Calculated properties

With DFT-HSE06, we obtain for Ca on Ga's site in wurtzite GaN in P63mc (charge -1) a minimum principal value of the onsite force-constant tensor Φ$_{ii}$ of the calcium atom of 13.3 eV/Å², a Ca self-force constant in the principal direction of intermediate stiffness of 15.8 eV/Å² and an on-site force constant of Ca along the stiffest direction of 15.8 eV/Å².
Calculations on Ca replacing Si ($\mathrm{Ca_{Si}}$) in 4H-CSi in P6$_3$mc (4H phase, silicon k position, net charge -2 on the defect) with DFT-HSE06 (remark: from a small supercell, whose images affect the defect strongly) yield a minimum principal value of the onsite force-constant tensor Φ$_{ii}$ of the calcium atom of 15.2 eV/Å², a Ca self-force constant in the principal direction of intermediate stiffness of 17.7 eV/Å² and an on-site force constant of Ca along the stiffest direction of 17.7 eV/Å².
With DFT-r2SCAN, we obtain for Ca on Ga's site in ZnInGaO4 in R3m (ordered model, charge -1) a minimum principal value of the onsite force-constant tensor Φ$_{ii}$ of the calcium atom of 14.7 eV/Å², a Ca self-force constant in the principal direction of intermediate stiffness of 15.2 eV/Å² and an on-site force constant of Ca along the stiffest direction of 15.2 eV/Å².